Calculated properties

Within RPBE//r2SCAN+rVV10, a full inhibitor layer of hexamethyldisilazane (bound by SiMe3(NHSiMe3) → Si2C6H18N* + ½ H2) on bare copper(111) (1.48 nm² cell, 2.7 molecules per nm²) (remark: r2SCAN+rVV10 missed its lab check on layers' densities and losses; the full layer is unfavourable at 200 °C and 100 Pa; this layer may not form) is found to have a mean energy of reaction per molecule of 1.87 eV and a ΔE for re-adding the most weakly bound molecule to the layer of 1.76 eV.

A full inhibitor layer of aniline (bound by aniline + NH2* → C6H6N* + NH3) on monoclinic HfO<sub>2</sub>(001) (aminated, bridging NH<sub>2</sub>: 3.8 nm⁻², bridging OH: 3.8 nm⁻²) (1.06 nm² cell, 3.8 molecules per nm²) was studied in optB88-vdW//r2SCAN+rVV10 (remark: r2SCAN+rVV10 missed its lab check on layers' densities and losses; the slab has a lower form), where its mean energy of reaction per molecule equals -0.23 eV and its ΔE for re-adding the most weakly bound molecule to the layer equals -0.39 eV.